First-principles data

[PET-OMat-S (machine-learned potential)] Cd₃Hg₂S₄Se in R3m: heat of formation = -0.43 eV atom⁻¹
[DFT-PBEsol] WCrO₄ in P4̄2₁m: heat of formation = -2.08 eV atom⁻¹
[DFT (LDA)] SnGeTe2 in P4/mmm: heat of formation = -0.15 eV atom⁻¹
[SevenNet-0+D3(BJ) (machine-learned potential)] Sc2InGaO6 in P-6m2: heat of formation = -2.65 eV atom⁻¹